DFT results

According to r2SCAN meta-GGA, As on In's site in InAlP2 [P-4m2] has an As local moment for q = -1 (PAW sphere) of 0.23 μ_B.